tantalum metal [Im-3m] by optB88-vdW -> average DOS within approximately ±0.2 eV of the Fermi level 1.372 states/eV per atom, mean Fermi velocity ⟨v_F⟩ 5.883 10⁵ m/s, polycrystalline shear modulus in the Voigt-Reuss-Hill approximation 65.09 GPa, E_VRH 176.2 GPa, stiffness matrix element C11 273.8 GPa, stiffness matrix element C12 163.9 GPa; vs measured: shear modulus = 70 GPa, Young's modulus = 186 GPa (body-centered cubic, 298 K), C11 = 267 GPa (single crystal, 300 K), C12 = 156 GPa (single crystal, 298 K)
B2 CoGa by r2SCAN meta-GGA -> average DOS within approximately ±0.2 eV of the Fermi level 0.536 states/eV per atom, mean Fermi velocity ⟨v_F⟩ 2.630 10⁵ m/s
LaPd2Sb2 [P4/nmm], [110], [001] shear strain component = +2.25% by DFT (PBEsol) (remark: doubtful: the cells may differ in a second way, such as a distortion that only some of them made, so their differences needn't come from the stated change) -> average DOS within approximately ±0.2 eV of the Fermi level 0.377 states/eV per atom
MgZn5Sb4 [P-42m], at 3 GPa by DFT-LDA (remark: doubtful) -> average DOS within approximately ±0.2 eV of the Fermi level 0.189 states/eV per atom